Computed values

## Mo (Im-3m)
PBEsol results
C44: 111.7 GPa
observed: C44 = 110 GPa (single crystal, 293 K, ultrasonic)

## tetragonal La$_3$MnAl$_2$O$_9$ (P4/mmm, No. 123)
PET-OMat-S (machine-learned potential) results
C44: 114.2 GPa

## tetragonal Fe$_2$Pt$_3$Ni$_3$ (P$\bar{4}$m2, No. 115)
EAM (force field) results
C44: 85.78 GPa
Poisson's ratio from the Hill-averaged bulk and shear moduli: 0.375
polycrystalline longitudinal sound velocity: 4.226 km/s
v$_t$ (polycrystal): 1.888 km/s
Θ$_D$ (elastic): 275.6 K

## CdZnGe2O6 (R3)
MACE-MPA-0 (machine-learned potential) results
C44: 18.58 GPa
Poisson's ratio from the Hill-averaged bulk and shear moduli: 0.307
polycrystalline longitudinal sound velocity: 4.969 km/s
v$_t$ (polycrystal): 2.620 km/s
Θ$_D$ (elastic): 390.4 K

## rhombohedral ScNbC$_2$ (R$\bar{3}$m, No. 166)
MACE-MPA-0 (machine-learned potential) results
C44: 145.3 GPa

## trigonal ordered CdSe$_{0.5}$Te$_{0.5}$ (P3m1, No. 156)
PBE results
C44: 11.25 GPa
Poisson's ratio from the Hill-averaged bulk and shear moduli: 0.345
polycrystalline longitudinal sound velocity: 3.239 km/s
v$_t$ (polycrystal): 1.575 km/s
Θ$_D$ (elastic): 163.5 K

## tetragonal Ga$_4$PAs$_2$Sb (I$\bar{4}$2m, No. 121)
GFN1-xTB (tight binding) results
C44: 37.54 GPa
Poisson's ratio from the Hill-averaged bulk and shear moduli: 0.289
empirically predicted hardness H$_V$: 4.425 GPa
polycrystalline longitudinal sound velocity: 4.496 km/s
v$_t$ (polycrystal): 2.450 km/s
Θ$_D$ (elastic): 279.3 K

## tetragonal Sr$_2$ZnH$_6$ (I4/mmm, No. 139)
PET-MAD-S 1.6 (machine-learned potential) results
C44: 33.58 GPa
Poisson's ratio from the Hill-averaged bulk and shear moduli: 0.231
polycrystalline longitudinal sound velocity: 4.445 km/s
v$_t$ (polycrystal): 2.630 km/s
Θ$_D$ (elastic): 380.9 K

## tetragonal BaAl$_2$TiO$_6$ (P4/mmm, No. 123)
MACE-MPA-0 (machine-learned potential) results
C44: 64.65 GPa
Poisson's ratio from the Hill-averaged bulk and shear moduli: 0.295
polycrystalline longitudinal sound velocity: 7.312 km/s
v$_t$ (polycrystal): 3.940 km/s
Θ$_D$ (elastic): 595.1 K

## hexagonal Fe$_3$TlSe$_3$ (P6$_3$/m, No. 176)
PET-OMat-S (machine-learned potential) results
C44: 8.51 GPa
Poisson's ratio from the Hill-averaged bulk and shear moduli: 0.341
polycrystalline longitudinal sound velocity: 2.413 km/s
v$_t$ (polycrystal): 1.187 km/s
Θ$_D$ (elastic): 142.0 K

## tetragonal CdAgCu$_2$ (P4/mmm, No. 123)
PET-OMAD-S (machine-learned potential) results
C44: 64.63 GPa
Poisson's ratio from the Hill-averaged bulk and shear moduli: 0.358
polycrystalline longitudinal sound velocity: 4.112 km/s
v$_t$ (polycrystal): 1.936 km/s
Θ$_D$ (elastic): 264.9 K

## tetragonal Fe$_4$CoPd$_5$ (P4/mmm, No. 123)
EAM (force field) results
C44: 87.51 GPa
Poisson's ratio from the Hill-averaged bulk and shear moduli: 0.356
polycrystalline longitudinal sound velocity: 5.003 km/s
v$_t$ (polycrystal): 2.366 km/s
Θ$_D$ (elastic): 334.4 K

## trigonal Ir$_7$GeSi (P3m1, No. 156)
MACE-MPA-0 (machine-learned potential) results
C44: 59.42 GPa

## trigonal Cd$_5$HgS$_2$Se$_4$ (P3m1, No. 156)
Stillinger-Weber (force field) results
C44: 28.69 GPa
Poisson's ratio from the Hill-averaged bulk and shear moduli: 0.262
polycrystalline longitudinal sound velocity: 4.069 km/s
v$_t$ (polycrystal): 2.311 km/s
Θ$_D$ (elastic): 255.7 K

## Al2PAs (P3m1)
GFN1-xTB (tight binding) results
C44: 28.03 GPa
Poisson's ratio from the Hill-averaged bulk and shear moduli: 0.295
empirically predicted hardness H$_V$: 4.944 GPa
polycrystalline longitudinal sound velocity: 6.036 km/s
v$_t$ (polycrystal): 3.254 km/s
Θ$_D$ (elastic): 389.2 K

## hexagonal Hf$_3$Sb$_2$S$_3$ (P$\bar{6}$2m, No. 189)
PET-OMAD-S (machine-learned potential) results
C44: 35.62 GPa